DFT results

Within rev-vdW-DF2, a bilayer of PtSSe (S-Pt-Se from the bottom) on HfS2 in AbC BaC stacking (sites lettered from the bottom, anions in capitals, strained to a common lattice) (remark: not checked against measurements) is found to have a valence band edge referenced to the upper vacuum level of -5.595 eV and a CBM energy referenced to the top-surface vacuum level of -4.849 eV.